First-principles data

compound  space group  case  theory  mean density of states in a window of roughly ±0.2 eV centred on EF [states/eV per atom]
Ti2VCu3  P3m1, #156  15 GPa  GGA-PBEsol  0.828
Al2B2N3Sb  P3m1, #156  -  PBE+D3(BJ)  0.091